DFT results

α-cristobalite SiO2(101) surface with 4.9 single silanol groups per nm², C atom (in C4H9AlO; bonded to 3 H and Al) of the adsorbed product of the step O-AlMe(OiPr)* + H → O-AlMe(OCMe2)* + H2 (earlier: AlMe2(OiPr) monomer binds at O-H and loses Me as CH4), 0.61 nm⁻² coverage
functional: HSE06 ΔSCF on r2SCAN+rVV10 geometries
remark: its lab check passed, but had no case like this; the product may have lower forms
E_B(C 1s) (adsorbate-free surface E_vac = 0, calibrated to one experimental line): 289.04 eV

Ru(0001)-(2×2) with 0.25 ML of O in hcp sites, C atom (in C3H7ClSi; bonded to 3 H and C) of reacted Si(nPr)Cl3 (split into C3H7ClSi (on O and Ru) and 2 × Cl (on Ru)), 0.99 nm⁻² coverage
functional: PBEsol ΔSCF on r2SCAN+rVV10 geometries
remark: its lab check passed, but had no case like this; other products may be lower; the hole is probably overscreened in this small cell; a charge-transfer final state, so the main line may lie higher
C 1s core-electron binding energy (CEBE) from E_F on a scale anchored to one measured line: 284.74 eV